Simulation summary

CdYAsSe [R3m] was studied in r2SCAN meta-GGA, where its energy of formation equals -1.03 eV per atom. BaSnF6 [#225] was studied in AM05 (remark: doubtful: it includes the strain energy of another functional's geometry), where its energy of formation equals -3.07 eV per atom. SrRh3Zn2 [#191] was studied in DFT (PBEsol), where its energy of formation equals -0.31 eV per atom. FeGa [Cmcm] was studied in vdW-DF2 (remark: not the ground state), where its energy of formation equals 0.16 eV per atom.